- monoclinic Cu2GaBSeS3 [Cc]: PET-MAD-S 1.6 (machine-learned potential) average volume per atom 17 Å^3/atom